Simulation summary

At the r2SCAN+rVV10 level, the 121Sb Mössbauer spectrum of InSbO3 [R-3] shows an isomer shift (IS) at the Sb site relative to InSb of -2.49 mm/s, a quadrupole coupling eQV_zz at the Sb site of 14.07 mm/s, an electric field gradient Vzz at Sb of -32.1 ×10²¹ V/m² and a Sb-site field-gradient asymmetry parameter of 0.00.

At the DFT-r2SCAN level, SrLaPd2Ge4 [Amm2] shows an energy width ΔE of the hyperbolic window of 0.00 eV and an avg. Im ε_inter for λ from 800 to 2500 nm of 25.

According to DFT-r2SCAN, CaPd2Zn2 [I4/mmm] has a Re(ε) at 633 nm of -9.9 and an imaginary part of the dielectric function at 633 nm of 11.

At the DFT-r2SCAN level, Ga2InMg [#63] shows an imaginary part of the dielectric constant due to interband transitions at 3 eV of 12 and an imaginary part of the dielectric constant due to interband transitions at 5 eV of 2.3.